* Eu3B2O6 [R-3c, No. 167], neutral missing Eu atom (v_Eu), 44-atom cell: HSE06 hybrid DFT (remark: doubtful: the k-mesh, or the interpolation on it, may be too coarse) calculated gap between filled and empty levels 0.102 eV
* SnS2 [Fd-3m, No. 227], Cu replacing Sn (Cu_Sn), 6.25% Cu: HSE06 hybrid DFT calculated gap between filled and empty levels 0.000 eV, net spin moment of the cell 1 μB, largest spin moment on one atom 0.348 μB
* Cu4P3Se4 [P-1, No. 2], S replacing P (S_P) (site 2 of 3), 1 in 12: HSE06 hybrid DFT calculated gap between filled and empty levels 1.063 eV, net spin moment of the cell 1 μB, largest spin moment on one atom 0.437 μB
* CuBaN [P4_2/mmc, No. 131], Zn replacing Cu (Zn_Cu), 1 in 8: N12 calculated gap between filled and empty levels 0.000 eV
* thortveitite-type Sc2Ge2O7 [C2/m, No. 12], vanadium replacing Ge, 25% V: DFT (PBEsol) calculated gap between filled and empty levels 0.000 eV
* Ga4In4As3Sb5 [Pmm2, No. 25], neutral native As interstitial (As_i), 32-atom cell: HSE06 hybrid DFT calculated gap between filled and empty levels 0.000 eV
* Ca7CuPt2O12 [C2]: Hartree-Fock calculated gap between filled and empty levels 13.64 eV
* Bi2O2Te [I4/mmm, No. 139], In replacing Bi (In_Bi), 10% In: WC calculated gap between filled and empty levels 0.000 eV
* SnGeS2Se2 [P21/m], Si substituting for Sn, 1 in 4: vdW-DF2 calculated gap between filled and empty levels 0.154 eV
* YH6Cu3O6Cl3 [P-3m1, No. 164], S replacing Cl (S_Cl) (14-fold site), 1 in 6: r2SCAN+D3(BJ) (remark: not the ground state) calculated gap between filled and empty levels 0.000 eV
* Mg3Cd3Hg9P2Te13 [P1], far pair: DFT-LDA calculated gap between filled and empty levels 0.000 eV
* Ag2GeTe3 [Cc, No. 9], Nb replacing Ge (Nb_Ge), 1 in 6: r2SCAN meta-GGA calculated gap between filled and empty levels 0.000 eV
* SnSi7C2Ge6 [Cm, No. 8]: DFT-LDA calculated gap between filled and empty levels 0.000 eV
* Ga7P2As4Sb [Cm, No. 8], neutral Ga antisite on the As site (Ga_As) (site 4 of 4), 42-atom cell: DFT-LDA calculated gap between filled and empty levels 0.000 eV
* NiHg2TeO6 [R-3, No. 148], neutral Te antisite on the Hg site (Te_Hg), 40-atom cell: HSE06 hybrid DFT (remark: not the ground state) calculated gap between filled and empty levels 1.153 eV, net spin moment of the cell 8 μB, largest spin moment on one atom 1.759 μB
* IrN2 [P21/c], Cl substituting for N (site 2 of 2), 1 in 32: r2SCAN+SOC calculated gap between filled and empty levels 0.093 eV